First-principles data

Compound  Symmetry  System  Method  Summed spin population Σρ(N) [electrons]  Summed spin population Σρ(Si) [electrons]
beta-Si3N4  P63/m  vacancy of Si, charge 0, spin 1, about Cs symmetry  PBEsol on HSE06 geometries  1.97  0.03